DFT results

B4CrY (Pbam), (0 1 0) surface, outermost layer 2 B, subsurface Y | r2SCAN | Cr magnetic moment (topmost sites, within atomic spheres): 1.43 μB
GaSe2 (P1), antimony-for-selenium substitution, at (0.4, 0.49, 0.43), Wyckoff 1a | HSE06 | ε(+/0) − Ev: 0.87 eV | Ec − ε(+/0): 0.73 eV | ε(0/-) − Ev: 1.03 eV | Ec − ε(0/-): 0.57 eV
AgBiCa (P6_3mc), (0001) surface, outermost layer half a plane of Ca, subsurface Ag | r²SCAN+rVV10 | work function φ: 2.2 eV
AgCuGa2O4 (P-6m2), (11-20) surface, outermost layer AgCuGa2O4, subsurface AgCuGa2O4, from the bulk band edges | r2SCAN | IP: 4.7 eV
Ca2RuO4 (dicalcium ruthenate) (Pbca) | r2SCAN | net magnetization: 0.0 Bohr magnetons per atom
In2Sb4SnZn (I-42m), (0 0 1) surface, outermost layer half a plane of In, subsurface 2 Sb, from the bulk band edges | r²SCAN+rVV10 | IP: 4.3 eV
antiperovskite Mn3NRh (Pm-3m), (1 1 1) surface, outermost layer N, subsurface Mn3Rh | r2SCAN | work function φ: 5.2 eV
HfO9Si3Sr (P-6c2), gadolinium-for-strontium substitution | r²SCAN with HSE06 band edges | photoluminescence linewidth at 300 K for recombination of a valence-band hole with the defect in charge state 0: 0.63 eV
Na3POS3 (sodium trithiophosphate) (Cmc2_1), (0 1 0) surface, outermost layer Na2S, subsurface NaS2 | r2SCAN | isotropic surface stress f (tensile positive): 0.2 N/m
As4Cu2Mg2Sr3 (P-3m1), lithium-for-strontium substitution, 2c lattice site at (0, 0, 0.27) in reduced coordinates | r²SCAN with HSE06 band edges | ε(0/-) − Ev: 0.02 eV | Ec − ε(0/-): 0.98 eV
NbS4 (C2/c), Cl on S's site, site 8f at 0.01 0.15 0.02, in the growth that favours it most | r²SCAN+rVV10 with HSE06 band edges (remark: further charges may be stable) | defect formation energy at the valence band maximum (q = 0): 1.21 eV | defect formation energy at the valence band maximum (q = -1): 1.46 eV
C10H12Co2N2O10 (P2_1/c), (0 1 0) surface, outermost layer half a plane of H, subsurface half a plane of CN, half a plane of CH, half a plane of CH, H, half a plane of CN, H, C, O, O, half a plane of H and C | r²SCAN+rVV10 | calculated E_gap at the surface: 1.56 eV
C12H12BIN8Pb (P-1), (1-11) surface, ending in H (out of BC3NH3) over C (out of C2N2H), H (out of NH), CH, H (out of PbCH2), half a plane of N, PbCH (out of PbCH2), C, C, N (out of NH), CN2H (out of C2N2H), NH, C2H, BC3NH2 (out of BC3NH3) and CN2H2I, from the bulk band edges | HSE06 | EA: 0.8 eV
CoO5RhSr2 (Cmc2_1), (0 1 0) surface, outermost layer half a plane of O, subsurface Co | r²SCAN+U | outward shift δz of outer O atoms with respect to mid-slab: -0.11 Å
Al3Au2Hf2PtZr (Amm2), (0 1 0) surface, outermost layer half a plane of Al, subsurface Au | r2SCAN | work function φ: 4.5 eV
GdInZn (P6_3/mmc), (10-10) surface, outermost layer ZnIn, subsurface 2 Gd | r2SCAN | outward shift δz of outer Zn atoms with respect to mid-slab: 0.04 Å | outward shift δz of outer In atoms with respect to mid-slab: 0.13 Å